Calculated properties

r2SCAN+U predicts that V$_2$MgO$_4$ [Pbcm, orthorhombic] has a formation energy of -2.64 eV/atom. r2SCAN+rVV10 predicts that Ag2PoAt [P-1] has a states at Fermi level with spin-orbit coupling of 0.03 per eV per atom. r2SCAN shifted to the HSE06 gap gives strontium nitride bromide [R$\bar{3}$m, rhombohedral] a refractive index at 589 nm (across c) of 2.20 and a refractive index at 589 nm (along c) of 2.23. r2SCAN predicts that ZnRh$_2$Ni$_2$ [C2/m, monoclinic] has a nearest neighbours (Ni–Ni) of 2.56 Å, a nearest neighbours (Ni–Rh) of 2.57 Å and a nearest neighbours (Rh–Zn) of 2.59 Å.